Relaxed structures from a DFT study of these cases:
- B on Si's site with added H near the interface of Si4O5N2 on Si(001)
- B on Si's site near the interface of Si4O5N2 on Si(001)

They can include metastable forms and reference structures, such as a clean host or a free molecule. Learned potentials proposed many of the starting structures, and made any amorphous part.

A periodic cell (BH6N22O54Si153, net moment 1 μB), relaxed in HSE06:
236
Lattice="11.5491 0 0 0 11.5491 0 -0.5436 -0.5228 28.8671" pbc="T T T"
O 10.911 7.281 0.167
O 3.295 11.322 0.364
O 0.386 11.358 0.352
Si 10.293 11.424 0.543
Si 9.301 3.828 0.592
O 5.145 6.029 0.628
Si 4.937 11.25 0.645
Si 2.193 3.561 0.671
Si 4.574 7.54 0.688
Si 5.175 3.288 0.842
Si 9.473 7.444 1.01
Si 2.274 7.583 1.055
Si 1.84 11.353 1.159
Si 9.565 1.79 1.876
O 5.561 8.079 1.864
Si 9.551 9.574 1.994
Si 5.462 5.236 2.066
Si 1.8 5.52 2.063
Si 5.478 1.462 2.159
Si 9.382 5.514 2.246
Si 1.841 1.833 2.268
Si 5.529 9.664 2.319
Si 1.814 9.419 2.415
Si 7.568 1.72 3.312
Si 7.391 5.598 3.441
Si 7.612 9.65 3.422
Si 11.368 1.859 3.468
Si 3.649 5.558 3.543
Si 11.404 5.553 3.456
Si 11.335 9.455 3.55
Si 3.699 1.723 3.664
Si 3.684 9.561 3.772
Si 7.492 7.605 4.731
Si 7.482 3.659 4.782
Si 11.36 7.494 4.843
Si 11.378 11.435 4.838
Si 7.567 -0.078 4.865
Si 11.39 3.714 4.911
Si 3.698 7.509 4.915
Si 3.7 3.686 4.954
Si 3.642 11.442 5.087
Si 9.473 -0.109 6.222
Si 9.413 3.703 6.19
Si 1.734 7.534 6.224
Si 9.403 7.53 6.153
Si 5.642 7.555 6.221
Si 1.764 3.707 6.292
Si 5.627 3.696 6.273
Si 1.686 11.41 6.316
Si 5.64 11.402 6.279
Si 9.443 9.472 7.529
Si 1.733 1.783 7.636
Si 5.618 1.769 7.617
Si 9.455 1.794 7.593
Si 9.418 5.632 7.561
Si 1.79 5.654 7.648
Si 5.594 5.654 7.625
Si 1.763 9.445 7.612
Si 5.568 9.454 7.623
Si 3.68 1.758 8.949
Si 11.359 5.648 8.931
Si 7.529 9.477 8.915
Si 11.361 9.476 8.906
Si 7.534 1.758 8.958
Si 11.367 1.781 8.972
Si 7.526 5.644 8.954
Si 3.653 9.283 9.046
Si 3.691 5.854 9.08
Si 3.685 3.74 10.243
Si -0.165 -0.167 10.31
Si 7.519 -0.168 10.319
Si -0.163 3.708 10.293
Si 7.516 3.691 10.274
Si -0.118 7.589 10.286
B 3.662 7.596 10.253
Si 7.474 7.581 10.297
Si 3.661 11.333 10.267
Si 5.368 7.64 11.443
Si 1.962 7.571 11.481
Si 1.785 3.671 11.632
Si 5.589 3.69 11.623
Si 9.44 3.651 11.604
Si 9.462 7.613 11.6
Si 1.776 -0.175 11.682
Si 5.555 -0.171 11.656
Si 9.458 -0.158 11.669
Si 9.486 5.627 12.818
Si 5.517 5.733 12.782
Si 1.788 5.646 12.887
Si 1.752 1.759 13.037
Si 5.562 1.757 12.995
Si 9.447 1.762 13.034
Si 1.831 9.418 13.012
Si 5.587 9.465 13.034
Si 9.451 9.487 13.055
Si 7.498 5.798 13.985
Si -0.182 5.469 14.195
Si 3.699 5.673 14.276
Si -0.178 1.715 14.417
Si 7.481 1.731 14.358
Si 3.675 1.814 14.419
Si -0.13 9.408 14.35
Si 3.715 9.458 14.49
Si 7.532 9.609 14.46
Si 7.322 3.88 15.237
Si -0.118 7.368 15.507
Si 7.531 7.545 15.555
Si 3.614 3.814 15.716
Si -0.173 -0.242 15.769
Si 3.733 -0.106 15.787
Si -0.254 3.637 15.782
Si 3.744 7.472 15.836
Si 7.612 -0.022 16.017
Si 9.064 3.873 16.705
Si 9.486 7.077 16.75
Si 5.626 4.451 16.765
Si 5.787 6.8 16.923
Si 1.698 6.879 16.9
Si 1.748 0.186 16.996
H 1.725 1.685 16.991
Si 1.708 4.375 17.036
Si 5.571 -0.038 17.288
Si 9.684 -0.045 17.445
N 9.29 5.428 17.397
O 8.297 2.756 17.718
O 1.396 7.833 18.21
O 5.358 10.121 18.193
O 6.046 3.947 18.306
N 5.642 1.348 18.4
N 9.755 7.635 18.387
O 9.47 10.23 18.426
O 10.238 1.107 18.513
O 1.972 3.714 18.525
O 6.299 6.979 18.479
Si 6.904 2.593 18.563
Si 9.692 6.014 18.932
Si 1.845 -0.048 19.335
Si 9.385 8.941 19.396
O 11.12 5.459 19.457
Si 4.428 9.95 19.536
N 3.559 -0.095 19.593
O 3.422 8.675 19.553
Si 1.816 8.374 19.666
Si 4.537 1.33 19.766
N 1.043 1.49 19.922
Si 7.14 7.073 19.864
Si 10.869 1.314 20.015
Si 1.917 3.045 20.004
N 7.802 8.674 20.001
N 1.195 9.991 20.03
O 7.418 2.3 20.06
N 8.484 5.938 20.117
N 3.475 2.526 20.552
O 1.358 7.108 20.662
O 10.381 9.028 20.727
O 7.559 -0.303 20.817
Si 0.441 5.714 20.805
O 5.413 9.717 20.795
O 10.62 -0.014 20.89
O 10.153 2.479 20.894
O 1.318 4.303 20.947
H 6.138 6.851 20.911
Si 7.013 9.743 21.062
Si 7.049 1.191 21.205
Si -0.091 10.188 21.158
N 5.369 1.177 21.311
Si 9.015 5.657 21.722
N 10.751 5.891 22.027
H 2.911 0.514 22.069
Si 3.882 1.611 22.052
O 8.65 4.16 22.203
Si 9.256 2.669 22.255
O 7.982 1.673 22.43
O 8.082 6.686 22.558
O 7.301 9.257 22.593
O 0.545 10.36 22.655
Si 7.215 7.811 23.317
O 5.629 7.427 23.38
O 3.961 2.031 23.629
O 10.149 2.433 23.573
H 1.258 4.753 23.728
Si 10.949 6.172 23.721
O 10.786 7.751 24.092
Si 1.004 10.884 24.148
N 0.842 5.461 24.317
O 2.503 -0.053 24.359
H 7.071 4.379 24.356
O 3.226 8.081 24.354
O 9.633 5.544 24.451
O 0.036 0.537 24.609
Si 4.707 7.509 24.706
Si 3.583 1.04 24.904
Si 10.479 1.655 24.946
N 7.817 7.752 24.922
N 0.879 9.482 25.122
N 7.109 4.953 25.185
Si 8.378 6.096 25.318
O 4.901 0.258 25.43
O 4.61 6.028 25.394
Si 10.907 8.755 25.365
O 9.784 9.904 25.491
O 9.212 0.909 25.626
Si 2.191 8.491 25.553
N 5.369 8.619 25.843
O 11.007 2.76 25.991
Si 1.336 5.54 25.969
Si 7.05 8.833 26.047
O 3.046 1.963 26.12
N 7.265 10.555 26.054
Si 5.739 5.146 26.187
O 1.802 7.066 26.222
Si 8.895 11.015 26.284
O 2.468 4.466 26.398
Si 5.912 -0.085 26.668
O 10.902 7.906 26.735
O 2.947 9.361 26.672
N 5.097 3.679 26.817
N 8.872 6.169 26.941
Si 3.401 3.29 27.017
N -0.008 5.241 27.012
Si 4.441 9.095 27.195
O 6.456 1.296 27.318
Si -0.409 3.601 27.357
O 6.303 6.026 27.441
Si 10.46 6.506 27.431
O 7.451 8.379 27.559
N 5.08 10.537 27.9
O 9.214 11.027 27.88
Si 6.064 2.748 27.952
Si 7.634 6.798 27.952
O 0.702 2.839 28.236
O 9.865 3.571 28.318
O 4.365 7.895 28.255
O 7.417 3.412 28.53
H 1.213 7.284 28.563
N 3.179 2.987 28.735

A periodic cell (BH7N22O54Si153, charge -2), relaxed in r2SCAN:
237
Lattice="11.5491 0 0 0 11.5491 0 -0.5436 -0.5228 28.8671" pbc="T T T"
O 10.909 7.289 0.167
O 0.393 11.346 0.308
O 3.3 11.311 0.326
Si 10.298 11.414 0.524
Si 9.3 3.83 0.588
O 5.148 6.017 0.598
Si 4.942 11.245 0.645
Si 2.196 3.55 0.666
Si 4.571 7.528 0.662
Si 5.193 3.277 0.843
Si 9.469 7.442 1.023
Si 2.273 7.578 1.034
Si 1.845 11.342 1.135
Si 9.559 1.78 1.847
O 5.572 8.073 1.823
Si 1.794 5.512 2.038
Si 9.55 9.574 1.984
Si 5.468 5.231 2.053
Si 5.482 1.451 2.151
Si 1.842 1.818 2.245
Si 9.378 5.505 2.243
Si 5.535 9.655 2.304
Si 1.817 9.416 2.395
Si 7.571 1.709 3.306
Si 11.366 1.844 3.44
Si 11.404 5.546 3.445
Si 7.388 5.593 3.436
Si 7.612 9.643 3.418
Si 3.649 5.55 3.526
Si 11.34 9.444 3.537
Si 3.696 1.714 3.655
Si 3.689 9.55 3.758
Si 7.492 7.596 4.73
Si 7.479 3.648 4.775
Si 11.359 7.485 4.833
Si 11.379 11.431 4.818
Si 7.568 -0.086 4.862
Si 3.7 3.677 4.941
Si 11.39 3.693 4.884
Si 3.696 7.5 4.903
Si 3.642 11.432 5.074
Si 9.42 3.687 6.176
Si 1.731 7.527 6.219
Si 5.638 7.545 6.217
Si 9.409 7.521 6.151
Si 9.482 11.429 6.212
Si 1.756 3.691 6.275
Si 5.624 3.685 6.272
Si 1.684 11.397 6.303
Si 5.638 11.386 6.278
Si 9.422 5.612 7.549
Si 9.442 9.468 7.528
Si 1.733 1.771 7.626
Si 5.615 1.754 7.618
Si 9.451 1.781 7.59
Si 1.784 5.637 7.631
Si 5.598 5.643 7.628
Si 1.77 9.442 7.608
Si 5.571 9.437 7.627
Si 7.542 5.608 8.949
Si 11.36 5.64 8.931
Si 7.533 9.453 8.92
Si 11.366 9.467 8.902
Si 3.674 1.747 8.954
Si 7.531 1.741 8.968
Si 11.369 1.774 8.972
Si 3.671 5.825 9.075
Si 3.662 9.269 9.06
B 3.608 7.548 10.227
Si -0.17 -0.177 10.315
Si -0.169 3.7 10.3
Si 3.69 3.724 10.254
Si 7.502 3.672 10.29
Si 7.524 7.541 10.278
Si -0.117 7.588 10.294
Si 3.657 11.324 10.275
Si 7.508 11.358 10.327
H 5.537 9.291 10.486
Si 5.377 7.862 11.288
Si 1.96 7.547 11.481
Si 1.785 3.665 11.639
Si 9.433 3.651 11.614
Si 9.476 7.598 11.607
Si 1.773 -0.176 11.685
Si 5.547 -0.185 11.669
Si 9.45 -0.16 11.674
Si 5.581 3.727 11.658
Si 5.496 5.845 12.708
Si 9.47 5.624 12.841
Si 1.786 5.635 12.907
Si 5.558 1.761 12.991
Si 9.437 1.761 13.046
Si 1.842 9.412 13.015
Si 1.748 1.754 13.05
Si 5.598 9.49 13.101
Si 9.444 9.484 13.065
Si 7.459 5.816 13.971
Si -0.191 5.461 14.205
Si 3.722 5.682 14.264
Si -0.125 9.405 14.347
Si -0.184 1.711 14.425
Si 7.468 1.747 14.367
Si 3.679 1.823 14.426
Si 3.713 9.469 14.523
Si 7.537 9.623 14.499
Si 7.315 3.901 15.243
Si -0.122 7.369 15.511
Si 7.526 7.55 15.569
Si 3.607 3.825 15.724
Si -0.181 -0.251 15.781
Si 3.726 -0.092 15.807
Si -0.261 3.631 15.799
Si 3.729 7.476 15.849
Si 7.621 -0.007 16.035
Si 9.06 3.878 16.704
Si 9.483 7.089 16.748
Si 5.617 4.457 16.778
Si 5.773 6.806 16.925
Si 1.689 6.879 16.908
Si 1.738 0.191 17.01
Si 1.702 4.376 17.044
H 1.696 1.688 17.057
Si 5.579 -0.038 17.29
N 9.286 5.434 17.403
Si 9.677 -0.037 17.451
O 8.303 2.774 17.751
O 1.371 7.836 18.228
O 5.368 10.122 18.216
O 6.042 3.96 18.335
N 5.65 1.349 18.423
N 9.768 7.639 18.404
O 10.242 1.118 18.525
O 1.971 3.723 18.55
O 6.276 6.98 18.498
O 9.474 10.248 18.465
Si 6.905 2.607 18.578
Si 9.697 6.012 18.929
Si 1.841 -0.05 19.34
Si 9.384 8.941 19.406
O 11.123 5.447 19.463
Si 4.426 9.947 19.547
N 3.556 -0.098 19.619
O 3.413 8.673 19.57
Si 1.804 8.376 19.675
Si 4.539 1.327 19.776
Si 7.133 7.065 19.866
Si 10.867 1.324 20.022
N 1.043 1.492 19.953
Si 1.917 3.044 20.02
N 7.798 8.667 20.01
N 1.183 9.992 20.049
O 7.415 2.316 20.086
N 8.484 5.93 20.117
N 3.48 2.53 20.569
O 1.353 7.107 20.683
O 7.56 -0.304 20.81
Si 0.442 5.706 20.812
O 10.364 9.029 20.759
O 5.407 9.71 20.816
O 10.605 0.001 20.913
O 10.151 2.503 20.892
H 6.15 6.838 20.928
O 1.321 4.3 20.978
Si 7.013 9.742 21.062
Si 7.05 1.19 21.213
Si -0.106 10.196 21.169
N 5.371 1.168 21.334
Si 9.011 5.651 21.718
N 10.746 5.875 22.031
H 2.907 0.519 22.086
Si 3.881 1.612 22.062
O 8.628 4.16 22.221
Si 9.253 2.674 22.253
O 7.994 1.659 22.443
O 8.096 6.689 22.566
O 7.312 9.268 22.602
O 0.533 10.369 22.669
Si 7.227 7.816 23.318
O 5.639 7.426 23.375
O 3.953 2.043 23.641
O 10.165 2.447 23.563
H 1.264 4.747 23.727
Si 10.952 6.163 23.718
O 10.791 7.749 24.076
Si 1.003 10.89 24.156
H 7.07 4.389 24.337
N 0.853 5.462 24.313
O 3.226 8.088 24.34
O 2.51 -0.063 24.369
O 9.644 5.537 24.467
O 0.049 0.555 24.625
Si 4.707 7.512 24.697
Si 3.582 1.042 24.912
Si 10.481 1.672 24.942
N 7.831 7.753 24.924
N 0.875 9.485 25.125
N 7.107 4.954 25.174
Si 8.381 6.09 25.325
Si 10.902 8.756 25.349
O 4.91 0.266 25.425
O 4.601 6.026 25.38
O 9.787 9.918 25.447
Si 2.193 8.502 25.546
O 9.205 0.922 25.605
N 5.374 8.62 25.83
O 10.998 2.786 25.981
Si 1.343 5.546 25.97
Si 7.055 8.832 26.043
N 7.269 10.555 26.033
O 3.032 1.958 26.128
Si 5.732 5.143 26.178
O 1.806 7.076 26.215
Si 8.897 11.02 26.26
O 2.476 4.47 26.395
Si 5.923 -0.084 26.666
O 10.883 7.912 26.723
O 2.956 9.383 26.652
N 5.097 3.672 26.802
N 8.867 6.16 26.948
Si 3.401 3.287 27.024
N -0.001 5.253 27.01
Si 4.446 9.099 27.185
O 6.479 1.298 27.305
Si -0.397 3.611 27.359
O 6.295 6.035 27.422
Si 10.456 6.51 27.434
O 7.452 8.38 27.558
O 9.223 11.02 27.85
Si 6.076 2.751 27.947
N 5.093 10.534 27.89
Si 7.627 6.795 27.964
O 0.73 2.83 28.198
O 4.357 7.872 28.213
O 9.889 3.584 28.33
O 7.438 3.436 28.48
H 1.215 7.291 28.541
N 3.191 2.98 28.733

A periodic cell (BH7N22O54Si153, charge -2), relaxed in r2SCAN:
237
Lattice="11.5491 0 0 0 11.5491 0 -0.5436 -0.5228 28.8671" pbc="T T T"
O 10.912 7.292 0.165
O 0.395 11.348 0.305
O 3.298 11.315 0.324
Si 10.301 11.417 0.523
Si 9.303 3.833 0.586
O 5.143 6.019 0.594
Si 4.941 11.248 0.642
Si 2.194 3.554 0.667
Si 4.568 7.531 0.659
Si 5.19 3.279 0.84
Si 9.473 7.445 1.022
Si 2.272 7.583 1.034
Si 1.845 11.346 1.135
Si 9.566 1.784 1.846
O 5.571 8.075 1.82
Si 5.467 5.233 2.047
Si 1.793 5.518 2.038
Si 9.552 9.578 1.982
Si 5.479 1.453 2.147
Si 1.839 1.822 2.247
Si 9.381 5.508 2.24
Si 5.534 9.658 2.3
Si 1.817 9.42 2.397
Si 7.571 1.714 3.288
Si 11.404 5.549 3.449
Si 7.387 5.596 3.426
Si 7.611 9.646 3.412
Si 11.367 1.849 3.452
Si 3.65 5.554 3.524
Si 11.34 9.448 3.538
Si 3.695 1.716 3.654
Si 3.691 9.553 3.756
Si 7.488 7.598 4.721
Si 7.566 -0.075 4.846
Si 7.48 3.647 4.758
Si 11.356 7.489 4.834
Si 11.379 11.43 4.827
Si 3.697 3.68 4.938
Si 11.392 3.703 4.896
Si 3.698 7.503 4.901
Si 3.644 11.435 5.073
Si 9.399 7.525 6.147
Si 9.406 3.691 6.172
Si 1.732 7.526 6.215
Si 5.641 7.553 6.214
Si 9.468 11.435 6.206
Si 1.762 3.696 6.288
Si 5.629 3.686 6.255
Si 1.69 11.394 6.309
Si 5.646 11.396 6.266
Si 9.407 5.616 7.544
Si 9.436 9.474 7.519
Si 1.734 1.769 7.634
Si 5.616 1.761 7.607
Si 9.455 1.786 7.586
Si 1.784 5.647 7.645
Si 5.598 5.641 7.608
Si 1.751 9.432 7.611
Si 5.556 9.455 7.615
Si 11.339 5.613 8.92
Si 7.522 9.471 8.905
Si 11.349 9.458 8.903
Si 3.683 1.751 8.954
Si 7.532 1.755 8.954
Si 11.368 1.766 8.977
Si 7.522 5.637 8.953
Si 3.702 5.831 9.073
Si 3.633 9.277 9.056
B 3.726 7.563 10.215
Si -0.162 -0.186 10.315
Si 7.518 -0.176 10.319
Si -0.159 3.69 10.303
Si 3.674 3.729 10.255
Si 7.513 3.685 10.282
Si -0.175 7.554 10.254
Si 7.475 7.58 10.3
Si 3.66 11.326 10.273
H 1.805 9.258 10.455
Si 1.95 7.844 11.297
Si 5.378 7.62 11.441
Si 9.439 3.648 11.612
Si 5.582 3.691 11.632
Si 9.452 7.59 11.606
Si 1.779 -0.173 11.693
Si 5.553 -0.167 11.658
Si 9.458 -0.161 11.67
Si 1.782 3.712 11.662
Si 9.488 5.617 12.843
Si 5.513 5.731 12.807
Si 1.777 5.755 12.821
Si 1.747 1.774 13.031
Si 5.558 1.755 13.006
Si 9.443 1.757 13.045
Si 5.578 9.463 13.037
Si 1.836 9.457 13.069
Si 9.456 9.48 13.057
Si 7.498 5.785 14.005
Si -0.15 5.462 14.179
Si 3.664 5.681 14.263
Si -0.176 1.719 14.423
Si 7.475 1.731 14.368
Si 3.666 1.824 14.424
Si -0.132 9.408 14.374
Si 3.719 9.466 14.521
Si 7.531 9.6 14.457
Si 7.315 3.872 15.265
Si -0.124 7.358 15.506
Si 7.526 7.545 15.571
Si 3.609 3.826 15.722
Si -0.183 -0.239 15.784
Si 3.743 -0.093 15.802
Si -0.262 3.64 15.79
Si 3.737 7.472 15.847
Si 7.613 -0.031 16.022
Si 9.069 3.868 16.715
Si 9.489 7.084 16.749
Si 5.615 4.448 16.79
Si 5.774 6.796 16.928
Si 1.69 6.883 16.902
Si 1.749 0.178 17.003
H 1.728 1.676 17.049
Si 1.7 4.377 17.038
Si 5.582 -0.039 17.292
N 9.275 5.431 17.406
Si 9.681 -0.041 17.45
O 8.31 2.766 17.764
O 1.373 7.837 18.224
O 5.367 10.118 18.214
O 6.045 3.956 18.347
N 5.659 1.343 18.429
N 9.77 7.635 18.405
O 10.235 1.113 18.53
O 1.973 3.722 18.543
O 6.277 6.981 18.499
O 9.475 10.242 18.461
Si 6.91 2.603 18.588
Si 9.693 6.009 18.93
Si 1.843 -0.052 19.335
Si 9.387 8.938 19.406
O 11.12 5.442 19.462
Si 4.427 9.944 19.546
N 3.558 -0.1 19.619
O 3.414 8.671 19.571
Si 1.804 8.374 19.673
Si 4.542 1.324 19.779
N 1.044 1.49 19.945
Si 7.133 7.065 19.867
Si 10.867 1.322 20.023
Si 1.918 3.043 20.013
N 7.8 8.666 20.011
N 1.184 9.991 20.046
O 7.416 2.317 20.098
N 8.481 5.928 20.12
N 3.481 2.528 20.566
O 1.351 7.105 20.679
O 7.561 -0.304 20.814
Si 0.441 5.703 20.808
O 10.367 9.028 20.759
O 5.409 9.708 20.815
O 10.608 0 20.916
O 10.151 2.501 20.894
H 6.149 6.841 20.93
O 1.321 4.297 20.972
Si 7.014 9.741 21.063
Si 7.05 1.188 21.222
Si -0.103 10.195 21.169
N 5.37 1.166 21.339
Si 9.011 5.649 21.72
N 10.746 5.872 22.03
H 2.9 0.523 22.085
Si 3.878 1.613 22.062
O 8.628 4.159 22.223
Si 9.253 2.673 22.255
O 7.995 1.656 22.451
O 8.097 6.688 22.567
O 7.313 9.267 22.602
O 0.538 10.367 22.667
Si 7.228 7.816 23.319
O 5.64 7.425 23.375
O 3.95 2.045 23.64
O 10.168 2.448 23.563
H 1.261 4.745 23.728
Si 10.953 6.164 23.717
O 10.792 7.751 24.072
Si 1.006 10.89 24.155
H 7.071 4.39 24.338
N 0.854 5.464 24.312
O 3.227 8.088 24.339
O 2.512 -0.064 24.369
O 9.645 5.538 24.467
O 0.051 0.555 24.622
Si 4.709 7.512 24.697
Si 3.583 1.043 24.912
Si 10.484 1.672 24.941
N 7.832 7.754 24.924
N 0.877 9.485 25.123
N 7.108 4.955 25.175
Si 8.382 6.091 25.325
Si 10.903 8.757 25.347
O 4.913 0.269 25.422
O 4.602 6.027 25.381
O 9.788 9.919 25.446
Si 2.194 8.502 25.544
O 9.209 0.924 25.605
N 5.375 8.622 25.828
O 11.004 2.786 25.979
Si 1.344 5.547 25.968
Si 7.056 8.834 26.043
N 7.27 10.557 26.033
O 3.033 1.957 26.128
Si 5.733 5.144 26.179
O 1.808 7.076 26.215
Si 8.898 11.021 26.26
O 2.476 4.47 26.392
O 2.956 9.385 26.65
Si 5.924 -0.081 26.664
O 10.884 7.912 26.719
N 5.097 3.673 26.802
N 8.868 6.161 26.949
Si 3.401 3.288 27.023
N 0 5.254 27.009
Si 4.447 9.102 27.183
O 6.481 1.3 27.304
Si -0.397 3.612 27.357
O 6.296 6.036 27.423
Si 10.458 6.511 27.432
O 7.453 8.382 27.558
O 9.224 11.021 27.849
Si 6.075 2.752 27.947
N 5.093 10.537 27.888
Si 7.628 6.797 27.965
O 0.726 2.831 28.201
O 4.356 7.875 28.211
O 9.884 3.587 28.32
O 7.436 3.437 28.485
H 1.213 7.3 28.542
N 3.187 2.983 28.732

A periodic cell (BH7N22O54Si153, charge -1, net moment 1 μB), relaxed in r2SCAN:
237
Lattice="11.5491 0 0 0 11.5491 0 -0.5436 -0.5228 28.8671" pbc="T T T"
O 10.927 7.289 0.161
O 0.419 11.347 0.295
O 3.321 11.321 0.325
Si 10.325 11.415 0.512
Si 9.319 3.835 0.574
O 5.163 6.022 0.594
Si 4.963 11.252 0.635
Si 2.207 3.558 0.664
Si 4.587 7.534 0.657
Si 5.205 3.28 0.834
Si 9.488 7.446 1.013
Si 2.289 7.584 1.024
Si 1.865 11.349 1.126
Si 9.594 1.785 1.828
O 5.583 8.074 1.827
Si 5.487 5.234 2.042
Si 1.812 5.522 2.033
Si 9.576 9.579 1.97
Si 5.505 1.456 2.143
Si 1.858 1.823 2.24
Si 9.402 5.509 2.231
Si 5.556 9.661 2.292
Si 1.838 9.422 2.386
Si 7.609 1.718 3.267
Si 11.388 1.852 3.441
Si 7.411 5.597 3.418
Si 11.423 5.553 3.439
Si 7.639 9.65 3.395
Si 3.669 5.558 3.516
Si 11.362 9.451 3.526
Si 3.715 1.721 3.642
Si 3.71 9.56 3.745
Si 7.516 3.643 4.739
Si 7.522 7.605 4.702
Si 7.605 -0.067 4.824
Si 11.381 7.494 4.822
Si 11.401 11.434 4.813
Si 3.719 3.683 4.927
Si 11.414 3.705 4.884
Si 3.721 7.509 4.886
Si 3.663 11.442 5.06
Si 9.43 7.527 6.14
Si 9.499 -0.111 6.201
Si 5.665 3.672 6.223
Si 9.436 3.696 6.167
Si 1.756 7.53 6.202
Si 5.674 7.554 6.185
Si 5.679 11.424 6.227
Si 1.782 3.702 6.276
Si 1.708 11.406 6.296
Si 9.447 5.622 7.544
Si 9.474 9.473 7.516
Si 1.745 1.778 7.623
Si 5.63 1.765 7.598
Si 9.466 1.789 7.578
Si 5.665 5.626 7.552
Si 1.819 5.655 7.628
Si 1.788 9.439 7.591
Si 5.636 9.48 7.552
Si 3.689 1.756 8.941
Si 7.542 1.756 8.947
Si -0.163 5.632 8.923
Si 7.555 5.631 8.939
Si 3.737 9.317 8.948
Si -0.157 9.479 8.903
Si 7.559 9.478 8.902
Si 11.378 1.777 8.965
Si 3.781 5.816 8.981
B 3.939 7.591 10.022
Si 3.698 3.746 10.234
Si -0.17 -0.168 10.315
Si 7.522 -0.17 10.315
Si -0.17 3.699 10.297
Si 7.518 3.684 10.273
Si 7.497 7.576 10.279
Si 11.319 7.583 10.272
Si 3.671 11.32 10.256
H 2.868 7.556 10.758
Si 5.437 7.63 11.412
Si 9.432 3.644 11.614
Si 1.785 3.668 11.624
Si 5.587 3.686 11.628
Si 9.42 7.6 11.626
Si 1.776 -0.177 11.676
Si 5.554 -0.171 11.654
Si 9.45 -0.16 11.68
Si 1.477 7.56 11.851
Si 9.455 5.612 12.844
Si 5.493 5.733 12.782
Si 1.74 1.757 13.045
Si 5.553 1.75 13.004
Si 1.708 5.56 13.003
Si 5.567 9.457 13.024
Si 9.43 1.759 13.051
Si 1.76 9.491 13.118
Si 9.423 9.488 13.072
Si 7.464 5.788 14.008
Si -0.258 5.419 14.274
Si 3.682 5.674 14.293
Si -0.197 1.71 14.434
Si 7.462 1.728 14.377
Si 3.663 1.808 14.428
Si -0.194 9.43 14.42
Si 3.706 9.449 14.507
Si 7.5 9.604 14.473
Si 7.298 3.872 15.268
Si -0.147 7.362 15.525
Si 7.506 7.544 15.578
Si 3.593 3.807 15.737
Si -0.224 -0.222 15.823
Si 3.717 -0.112 15.804
Si -0.298 3.596 15.851
Si 3.715 7.47 15.864
Si 7.589 -0.032 16.035
Si 9.038 3.859 16.738
Si 5.598 4.446 16.796
Si 9.464 7.083 16.769
Si 5.761 6.796 16.944
Si 1.665 6.876 16.919
Si 1.727 0.168 17.017
H 1.73 1.667 17.046
Si 1.681 4.366 17.057
Si 5.557 -0.049 17.302
N 9.259 5.426 17.413
Si 9.649 -0.028 17.483
O 8.27 2.755 17.765
O 1.356 7.838 18.229
O 5.345 10.108 18.216
O 6.014 3.949 18.348
N 5.63 1.335 18.431
N 9.751 7.631 18.416
O 6.268 6.973 18.507
O 9.457 10.238 18.469
O 10.197 1.12 18.561
Si 6.876 2.595 18.6
O 1.97 3.711 18.551
Si 9.68 6.003 18.943
Si 1.825 -0.059 19.351
Si 9.37 8.935 19.421
O 11.112 5.438 19.46
N 3.54 -0.11 19.624
O 3.399 8.661 19.574
Si 4.411 9.935 19.556
Si 1.789 8.369 19.684
Si 4.522 1.313 19.792
Si 7.12 7.058 19.883
Si 10.848 1.32 20.047
N 1.026 1.484 19.951
Si 1.906 3.034 20.025
N 7.783 8.661 20.019
O 7.387 2.317 20.106
N 8.469 5.919 20.128
N 1.166 9.985 20.052
N 3.467 2.52 20.573
O 1.339 7.097 20.68
O 7.545 -0.304 20.812
Si 0.429 5.696 20.813
O 10.353 9.024 20.768
O 5.396 9.702 20.82
O 10.595 -0.005 20.934
O 10.136 2.503 20.91
H 6.131 6.83 20.938
O 1.309 4.29 20.974
Si 7.001 9.741 21.072
Si 7.033 1.184 21.233
Si -0.115 10.189 21.183
N 5.353 1.154 21.346
Si 9.002 5.645 21.731
N 10.738 5.866 22.031
H 2.882 0.525 22.096
Si 3.866 1.61 22.075
O 8.61 4.159 22.236
Si 9.237 2.674 22.272
O 7.98 1.654 22.458
O 8.096 6.697 22.566
O 7.307 9.273 22.61
O 0.541 10.36 22.672
Si 7.228 7.82 23.325
O 5.642 7.426 23.376
O 3.945 2.046 23.648
O 10.158 2.451 23.572
H 1.259 4.736 23.729
Si 10.957 6.163 23.718
O 10.799 7.75 24.068
Si 1.011 10.888 24.159
H 7.076 4.39 24.339
N 0.861 5.465 24.307
O 3.232 8.094 24.341
O 2.518 -0.068 24.375
O 9.648 5.538 24.466
O 0.056 0.556 24.613
Si 4.712 7.515 24.698
Si 3.587 1.04 24.919
Si 10.492 1.672 24.944
N 7.838 7.755 24.927
N 0.882 9.486 25.128
N 7.112 4.958 25.174
Si 8.387 6.091 25.325
Si 10.909 8.756 25.343
O 4.922 0.272 25.421
O 4.605 6.032 25.385
O 9.795 9.919 25.438
Si 2.201 8.505 25.548
O 9.22 0.926 25.615
N 5.382 8.626 25.827
O 11.027 2.784 25.975
Si 1.354 5.548 25.963
Si 7.063 8.836 26.044
N 7.28 10.558 26.03
O 3.039 1.952 26.138
Si 5.739 5.148 26.177
O 1.817 7.076 26.215
Si 8.909 11.019 26.256
O 2.484 4.468 26.389
Si 5.938 -0.077 26.659
O 10.889 7.912 26.717
O 2.962 9.384 26.657
N 5.105 3.675 26.8
N 8.875 6.161 26.948
Si 3.41 3.289 27.021
N 0.011 5.255 27.005
Si 4.457 9.107 27.181
O 6.497 1.303 27.3
Si -0.383 3.614 27.35
O 6.304 6.038 27.424
Si 10.467 6.51 27.427
O 7.46 8.384 27.56
O 9.239 11.011 27.845
Si 6.087 2.754 27.939
N 5.107 10.542 27.884
Si 7.636 6.799 27.961
O 0.733 2.835 28.206
O 4.376 7.885 28.217
O 9.891 3.588 28.305
O 7.442 3.44 28.49
H 1.227 7.301 28.534
N 3.2 2.987 28.733
